- MgZn5S3Te3 (P3m1, no. 156), Sb on the S site (Sb_S) (site 1 of 3), site fraction 1/9: DFT-HSE06 calculated widest gap in the density of states around EF 1.228 eV, calculated occupied-unoccupied gap 0.000 eV
- K6Fe2O5 (Cm): DFT-PBEsol calculated widest gap in the density of states around EF 1.350 eV, calculated occupied-unoccupied gap 1.350 eV